Task: estimate the r2SCAN+U result for orthorhombic V$_{2}$TaFeO$_{8}$ in #44 (remark: the magnetic order is undecided).
Answer: largest atomic moment 3.98 μB, magnetisation 0.28 T and lead of parallel spins over the best other order -22 meV per magnetic atom

Q: What does r2SCAN+U fit to orders give for tetragonal CoI$_{6}$ in #86 (transition: Néel)?
A: The Curie-Weiss temperature by the fit to orders is -5 K, the magnon bandwidth by the fit to orders is 1 meV and the magnon speed by the fit to orders is 0.5 km/s.

Q: What does r2SCAN+rVV10 give for orthorhombic HfAg$_{2}$K$_{2}$S$_{4}$ in #21?
A: The net moment is 0.00 μB/atom.

Task: estimate the r2SCAN result for cubic Au$_{3}$Sb in #221.
Answer: theoretical band gap 0.00 eV